First-principles data

* TiTa₂Cr (space group No. 123): r2SCAN density of states within about 0.2 eV of the Fermi energy 1.421 states/eV per atom, Fermi-surface average of v_F 3.451 10⁵ m/s
* SrPdAuSi₂ (space group No. 119), -2.4% [110] uniaxial strain: LDA (VWN) density of states within about 0.2 eV of the Fermi energy 0.462 states/eV per atom
* Ba₂Sc₂P₂C (space group No. 139): r2SCAN density of states within about 0.2 eV of the Fermi energy 0.079 states/eV per atom, polycrystalline shear modulus in the Voigt-Reuss-Hill approximation 34.93 GPa, polycrystalline Young's modulus (Hill) 84.01 GPa, single-crystal elastic constant C11 155.0 GPa, single-crystal elastic constant C12 38.95 GPa, single-crystal elastic constant C13 11.88 GPa
* Ti₄Ga₂CN (space group No. 164): PBEsol (remark: doubtful: the average over energy may be far from the value at the Fermi level itself, and can even change the other way) density of states within about 0.2 eV of the Fermi energy 0.411 states/eV per atom
* Y₂BiO₂ (space group No. 139): LDA density of states within about 0.2 eV of the Fermi energy 0.118 states/eV per atom
* Zr2Ni2Sn (space group Cmmm): LDA density of states within about 0.2 eV of the Fermi energy 0.626 states/eV per atom
* Ba2TaSnO6 (space group P4/mmm), at 16 GPa: HSE06 density of states within about 0.2 eV of the Fermi energy 0.242 states/eV per atom
* white tin (tin), under uniaxial strain of +1.5% in the [100] direction, other dimensions fixed: MS-B86bl density of states within about 0.2 eV of the Fermi energy 0.475 states/eV per atom, Fermi-surface average of v_F 12.89 10⁵ m/s